DFT results

compound & space group & system & method & remark & result \\
\hline
tetragonal IrLi$_{4}$O$_{4}$ & I4/m & (101) surface, 9.8 Å thick layer & DFT-PBEsol & not the ground state & electron affinity 3.64 eV \\
orthorhombic Ni$_{4}$IrCa$_{2}$Sb$_{3}$ & C222 & Cu substitutional on Ni (site 3 of 3), 1 out of 12 & DFT-r2SCAN & - & substitutional energy 0.22 eV \\
cubic ZnCoRhMn & F-43m & (110) surface, 4.1 Å thick layer & DFT (LDA) & doubtful & workfunction 4.58 eV \\
tetragonal Au$_{2}$Zr & I4/mmm & (110) surface, 7.5 Å thick layer & DFT-PBEsol & - & workfunction 4.47 eV \\
tetragonal Ti$_{4}$HfC$_{5}$ & I4/mmm & (110) surface, 6.6 Å thick layer & DFT-HSE06 & - & density of states within about 0.2 eV of the Fermi energy 0.129 states/eV per atom \\
LiAgAl2S4 & I-4 & neutral Al vacancy (site 2 of 2), 32-atom cell & r2SCAN+D3(BJ) & - & calculated largest spacing between adjacent energy levels near the Fermi level 3.343 eV; calculated energy of the lowest unoccupied state relative to the highest occupied state 0.000 eV \\
SnGe2STe2 & P3m1 & - & DFT-HSE06 & - & calculated largest spacing between adjacent energy levels near the Fermi level 0.792 eV; calculated energy of the lowest unoccupied state relative to the highest occupied state 0.792 eV \\
Ti7Cr6 & R-3m & - & PET-OMat-S (machine-learned potential) & - & mean atomic volume 14.5 Å^3/atom \\
monoclinic AlCuTi$_{2}$ & P2$_{1}$/m & (001) surface, 22.5 Å thick layer & WC & - & density of states within about 0.2 eV of the Fermi energy 1.082 states/eV per atom \\
Ni5AlAs & P4/mmm & neutral Ni vacancy (10-fold site), 28-atom cell & DFT-r2SCAN & - & density of states within about 0.4 eV of the Fermi energy 0.399 states/eV per atom \\
Zn2Pt19Ag15 & Cm & far pair & PET-MAD-S 1.6 (machine-learned potential) & doubtful: the cell, or its vacuum, may be too small for this result & pair interaction energy (negative = attractive) -0.106 eV \\
hexagonal Al$_{3}$YC$_{3}$ & P6$_{3}$/mmc & Sn substitutional on Al (3-fold site), 1 out of 18 & DFT-HSE06 & - & calculated largest spacing between adjacent energy levels near the Fermi level 0.533 eV; calculated energy of the lowest unoccupied state relative to the highest occupied state 0.000 eV \\
monoclinic Ti$_{5}$HfN$_{4}$O$_{6}$ & Cm & Si substitutional on N (site 1 of 4), 1 out of 12 & TASK & - & net spin magnetisation per cell 1 μB; maximum spin magnetic moment on a single atom 0.333 μB \\
hexagonal Cr$_{3}$Hf$_{2}$Si & P6$_{3}$/mmc & Zr substitutional on Hf, 1 out of 12 & SOGGA & doubtful: it includes the strain energy of another functional's geometry & substitutional energy 0.10 eV \\
tetragonal NiRh$_{2}$Mg & I-4m2 & - & DFT-PBEsol & - & lowest optical-branch frequency at the BZ center (negative for an imaginary mode) 163.0 cm⁻¹ \\
triclinic Cu$_{11}$NiLa & P-1 & neutral vacant Cu site (next to 8 Cu and 2 Ni), 26 atoms per supercell & DFT (LDA) & - & density of states within about 0.4 eV of the Fermi energy 0.396 states/eV per atom \\
rhombohedral CsClF$_{6}$ & R-3m & (11-20) surface, 8.6 Å thick layer & DFT-PBEsol & - & calculated band gap 2.77 eV \\
Sn2PtS6 & R-3 & sheet, 1 layer & r2SCAN+D3(BJ) & - & electron affinity 4.61 eV \\
tetragonal GaCo$_{4}$Se$_{8}$ & I-4m2 & Te substitutional on Se (4-fold site), 1 out of 16 & DFT-r2SCAN & - & substitutional energy 0.61 eV \\
Pd9Cu2Bi & P4/mmm & neutral Pd vacancy (site 2 of 4), 24-atom cell, from the pure elements & DFT-r2SCAN & - & defect formation enthalpy ΔH$_{f}$ 1.18 eV \\
beta-Ti3Au & Pm-3n & Li substituting for Ti, 1 in 24 & DFT-PBEsol & - & density of states within about 0.4 eV of the Fermi energy 1.109 states/eV per atom \\
Al3NP2 & Imm2 & O substituting for N, 1 in 9 & MACE-MPA-0 (machine-learned potential) & - & substitutional energy -2.34 eV \\
tetragonal Ru$_{2}$LaSrGe$_{2}$ & P4mm & Hf substitutional on La, 1 out of 4 & DFT-r2SCAN & - & substitutional energy 0.97 eV \\
V2AlC & - & (11-20) film, about 7 Å thick (on the ordered crystal's own axes), with Sn for the outermost Al & DFT-HSE06 & - & workfunction 3.79 eV \\
γ′-Co$_{3}$Ta & - & W substitutional on Ta, 1 out of 8 & DFT-PBEsol & - & substitutional energy 0.56 eV \\
Ga3As2Sb & P-4m2 & neutral Ga-on-As antisite (site 1 of 3), 24-atom cell & DFT-PBEsol & - & calculated energy of the lowest unoccupied state relative to the highest occupied state 0.000 eV \\
hexagonal InZr$_{3}$Hf$_{3}$ & P6$_{3}$/m & - & optB88-vdW & - & density of states within about 0.4 eV of the Fermi energy 1.060 states/eV per atom \\
orthorhombic Ni$_{2}$Pt$_{3}$Fe & Cmmm & neutral vacant Ni site (site 2 of 3), 36 atoms per supercell, pure elements as reference & r2SCAN+rVV10 & doubtful: it includes the strain energy of another functional's geometry & defect formation enthalpy ΔH$_{f}$ 1.43 eV \\
Y$_{2}$C & - & (001) thin film, film thickness ~8 Å & DFT-PBEsol & - & a-axis lattice constant 7.219 Å; b-axis length 7.219 Å; nearest-neighbor distance averaged over all atoms 2.379 Å; thickness excluding van der Waals radii 5.224 Å \\
triclinic Co$_{2}$CuAs$_{2}$O$_{8}$ & P-1 & (001) surface, 18.7 Å thick layer & HISS & doubtful: it includes the strain energy of another functional's geometry & surface energy 0.42 J/m² \\
Mn4AuC2As & P-6m2 & neutral Mn vacancy (site 2 of 2), 32-atom cell & DFT-PBEsol & - & density of states within about 0.4 eV of the Fermi energy 0.614 states/eV per atom; spin polarization around the Fermi energy -14.16 %; net spin magnetisation per cell 28.95 μB; maximum spin magnetic moment on a single atom 2.218 μB \\
LiLa2O3H & Immm & (010) surface, 5.6 Å film & DFT-HSE06 & - & calculated minimum direct energy gap 2.640 eV \\